Computed values

Task: estimate the DFT-HSE06 result for Se on N's site in beta-Si3N4 (space group P63/m) (on the N site with 3 Si neighbours at a mean 1.74 Å, net spin 0 μB at charge +1 and 1 μB at charge 0, in a metastable form at charge 0) (remark: one charge is never the lowest (negative U); such values missed their lab check).
Answer: E(q = +1, Req of q = 0) − E(q = +1, Req of q = +1) 1.72 eV, Huang–Rhys factor S for relaxation in charge state +1 from the geometry of charge state 0 29, effective mode energy in charge state +1, one-dimensional +1/0 configuration coordinate 54 meV, effective mode energy in charge state 0, one-dimensional +1/0 configuration coordinate 53 meV and full width at half maximum of the emission band at 0 K for hole capture at charge 0 0.79 eV

Q: What does DD-r2SCAN give for C on O's site next to interstitial H in α-quartz SiO2 (space group P3221) (net spin 0 μB at charge +1 and 1 μB at charge 0) (remark: such values missed their lab check)?
A: The E(q = +1, Req of q = 0) − E(q = +1, Req of q = +1) is 1.18 eV, the Huang–Rhys factor S for relaxation in charge state +1 from the geometry of charge state 0 is 21, the effective mode energy in charge state +1, one-dimensional +1/0 configuration coordinate is 46 meV, the E(q = 0, Req of q = +1) − E(q = 0, Req of q = 0) is 1.23 eV, the Huang–Rhys factor S for relaxation in charge state 0 from the geometry of charge state +1 is 21 and the effective mode energy in charge state 0, one-dimensional +1/0 configuration coordinate is 50 meV.

Task: estimate the DFT-r2SCAN result for a Zn dopant on a La site in A-type lanthana (net magnetization 2 μB (q = +1), 1 μB (q = 0)) (remark: the same atoms are lower as another defect; such values missed their lab check).
Answer: E(q = 0, Req of q = +1) − E(q = 0, Req of q = 0) 0.84 eV

Task: estimate the DFT-r2SCAN result for Te on Si's site in diamond cubic Si (space group Fd-3m) (net spin 0 μB at charge +2 and 1 μB at charge +1) (remark: such values missed their lab check).
Answer: E(q = +2, Req of q = +1) − E(q = +2, Req of q = +2) 0.03 eV, Huang–Rhys factor S for relaxation in charge state +2 from the geometry of charge state +1 0.66, effective mode energy in charge state +2, one-dimensional +2/+1 configuration coordinate 38 meV, E(q = +1, Req of q = +2) − E(q = +1, Req of q = +1) 0.02 eV, Huang–Rhys factor S for relaxation in charge state +1 from the geometry of charge state +2 0.65 and effective mode energy in charge state +1, one-dimensional +2/+1 configuration coordinate 36 meV

Task: estimate the HISS result for the vacancy-Sn pair (V_O–Sn_Ga) in IGZO (space group P2/m) (cations ordered, O site, first shell of 2 Ga + 2 Zn with mean distance 1.99 Å, m_tot = 0 μB at q = +3 and 1 μB at q = +2, metastable (not lowest-energy) state at q = +3) (remark: one charge is never the lowest (negative U); the pair isn't bound at some charges; such values missed their lab check).
Answer: E(q = +3, Req of q = +2) − E(q = +3, Req of q = +3) 1.46 eV, Huang–Rhys factor S for relaxation in charge state +3 from the geometry of charge state +2 71, effective mode energy in charge state +3, one-dimensional +3/+2 configuration coordinate 18 meV, E(q = +2, Req of q = +3) − E(q = +2, Req of q = +2) 1.66 eV, Huang–Rhys factor S for relaxation in charge state +2 from the geometry of charge state +3 65 and effective mode energy in charge state +2, one-dimensional +3/+2 configuration coordinate 23 meV

Q: What does DFT-HSE06 give for a Na dopant on a Hf site in monoclinic hafnia (space group P2_1/c) (net magnetization 0 μB (q = -1), 1 μB (q = -2)) (remark: one charge is never the lowest (negative U); from an extrapolated curve; such values missed their lab check)?
A: The E(q = -1, Req of q = -2) − E(q = -1, Req of q = -1) is 3.09 eV.

Task: estimate the DFT-r2SCAN result for Mo on C's site in C (space group Fd-3m) (net spin 2 μB at charge 0 and 1 μB at charge -1) (remark: such values missed their lab check).
Answer: E(q = 0, Req of q = -1) − E(q = 0, Req of q = 0) 0.03 eV, Huang–Rhys factor S for relaxation in charge state 0 from the geometry of charge state -1 0.34, effective mode energy in charge state 0, one-dimensional 0/-1 configuration coordinate 84 meV, E(q = -1, Req of q = 0) − E(q = -1, Req of q = -1) 0.03 eV, Huang–Rhys factor S for relaxation in charge state -1 from the geometry of charge state 0 0.33 and effective mode energy in charge state -1, one-dimensional 0/-1 configuration coordinate 84 meV

Q: What does DFT-r2SCAN give for Fe on In's site in bixbyite In2O3 (space group Ia-3) (on the In site with 6 O neighbours at a mean 2.19 Å, net spin 4 μB at charge +1 and 5 μB at charge 0) (remark: from an extrapolated curve; such values missed their lab check)?
A: The E(q = +1, Req of q = 0) − E(q = +1, Req of q = +1) is 0.76 eV and the Huang–Rhys factor S for relaxation in charge state +1 from the geometry of charge state 0 is 18.